First-principles data

| Crystal | Case | Functional | Remark | Result |
|---|---|---|---|---|
| Si(111)(2×2) + 7.8 Br/nm², adsorbed on the bare adatom–rest-atom surface | reaction 1/2 Br2(g) → Br(surface), periodic surface cell, 1.53 nm² in area | RPBE//r²SCAN+rVV10 | r2SCAN+rVV10 missed its lab check on metals; a rebuilt layer, which a real surface needn't reach | mean ΔE$_{rxn}$ from zero up to this coverage -1.75 eV; mean reaction energy between 5.2 nm⁻² and this coverage -1.51 eV |
| clean W(110) surface after uptake of 1.2 S atoms/nm² | reaction H2S(g) → S(surface) + H2(g), periodic surface cell, 0.85 nm² in area | rev-vdW-DF2//r²SCAN+rVV10 | r2SCAN+rVV10 missed its lab check | mean ΔE$_{rxn}$ from zero up to this coverage -3.02 eV |